Within optB88-vdW//r²SCAN+rVV10, the reaction [C6H5N]H* + Hf(NMe2)4 → [C6H5N]Hf(NMe2)3* + HNMe2 (Hf(NMe2)4 = tetrakis(dimethylamido)hafnium) at a full inhibitor layer of aniline (bound by aniline → C6H6N* + ½ H2; 4.0 per nm²) on (0001)-oriented Ru with a (2×2) superstructure of hcp-bound O (one O per four surface Ru atoms) (1.76 nm² cell) (remark: not checked against measurements; from a constrained structure, not a true saddle) is found to have an ETS − E(separated reactants) of 3.34 eV and an activation energy Ea referenced to the adsorbed state of 4.22 eV.

Within r²SCAN+rVV10, the reaction [C6H5N]H* + SiH2(NEt2)2 → [C6H5N]SiH2(NEt2)* + HNEt2 (SiH2(NEt2)2 = bis(diethylamino)silane) at a full inhibitor layer of aniline (bound by aniline → C6H6N* + ½ H2; 2.7 per nm²) on pristine W(110) (1.48 nm² cell) (remark: not checked against measurements; an unconfirmed saddle) is found to have an ETS − E(separated reactants) of 0.78 eV and an activation energy Ea referenced to the adsorbed state of 1.65 eV.

Within HSE06-D3(BJ)//r²SCAN+rVV10, the reaction O-H* + HfCpCl3 → O-Hf(C5H5)Cl2* + HCl (HfCpCl3 = trichloro(cyclopentadienyl)hafnium) at a full inhibitor layer of bis(dimethylamino)dimethylsilane (bound by SiMe2(NMe2)2 + H* → SiC4H12N* + C2H7N; 1.7 per nm²) on amorphous HfO2 with 6.7 OH per nm² (1.19 nm² cell) (remark: not checked against measurements; from a constrained structure, not a true saddle; one patch of a glass that a learned potential made; the top may be a constrained point on the way into the layer) is found to have an ETS − E(separated reactants) of -0.47 eV and a change in transition-state energy due to the inhibitor (inhibited − uninhibited, most favorable site on each) of 0.94 eV.

Within rev-vdW-DF2//r²SCAN+rVV10, the reaction MoO2Cl2 → MoO2Cl* + Cl* at a full inhibitor layer of butanoic acid (bound by nPrCOOH → C4H7O2* + ½ H2; 5.6 per nm²) on clean TiN(100) (1.78 nm² cell) (remark: not checked against measurements; from a constrained structure, not a true saddle; its electronic state is in doubt) is found to have an ETS − E(separated reactants) of 2.77 eV and a change in transition-state energy due to the inhibitor (inhibited − uninhibited, most favorable site on each) of 6.02 eV.

Within HSE06-D3(BJ)//r²SCAN+rVV10, the reaction [C7H5O2]* + Ru(tmm)(CO)3 → [C7H5O2]Ru(tmm)(CO)2* + CO (Ru(tmm)(CO)3 = tricarbonyl(trimethylenemethane)ruthenium) at a full inhibitor layer of benzoic acid (bound by PhCOOH + OH* → C7H5O2* + H2O; 3.4 per nm²) on amorphous SiO2 with 4.1 OH per 100 Å² of surface (1.45 nm² cell) (remark: not checked against measurements; one patch of a glass that a learned potential made; the slab has a lower form) is found to have an ETS − E(separated reactants) of 1.41 eV, an activation energy Ea referenced to the adsorbed state of 1.98 eV, a reaction energy from the separated reactants to the adsorbed products of 0.94 eV and a reaction energy from the separated reactants to the separated products of 1.09 eV.

Within optB88-vdW//r²SCAN+rVV10, the reaction O-H* + Mo(C6H6)2 → O-Mo(C6H6)(C6H6·H)* on amorphous TiO2 with 4.1 OH per 100 Å² of surface (1.46 nm² cell) (remark: r2SCAN+rVV10 missed its lab check on barriers; a lower path may exist; a structure isn't fully relaxed; one patch of a glass that a learned potential made; the path was followed in a higher electronic state) is found to have an ETS − E(separated reactants) of 0.02 eV.

Within r²SCAN+rVV10, the reaction HfCl4 → HfCl3* + Cl* at a full inhibitor layer of diethyl disulfide (bound by Et2S2 → 2 C2H5S*; 2.7 per nm²) on bare Cu(111) (1.48 nm² cell) (remark: not checked against measurements; an unconfirmed saddle; the inhibitors move aside, over an unknown barrier) is found to have an ETS − E(separated reactants) of -0.01 eV, an activation energy Ea referenced to the adsorbed state of 0.78 eV and a change in transition-state energy due to the inhibitor (inhibited − uninhibited, most favorable site on each) of 1.10 eV.

The reaction N-H* + MoCp2H2 → N-MoH(C5H5)2* + H2 (MoCp2H2 = bis(cyclopentadienyl)dihydridomolybdenum) at a full inhibitor layer of acetic acid (bound by AcOH + NH2* → C2H3O2* + NH3; 4.3 per nm²) on NH2/NH-terminated amorphous Si3N4 (4.3 NH2/nm², 4.3 NH/nm²) (1.16 nm² cell) was studied in HSE06-D3(BJ)//r²SCAN+rVV10 (remark: not checked against measurements; a spectator ligand has slipped on or left its metal; an unconfirmed saddle; its edge-sharing tetrahedra may be unusually reactive; one patch of a glass that a learned potential made; the slab has a lower form), where its ETS − E(separated reactants) equals 2.52 eV, its activation energy Ea referenced to the adsorbed state equals 3.43 eV and its change in transition-state energy due to the inhibitor (inhibited − uninhibited, most favorable site on each) equals 0.70 eV.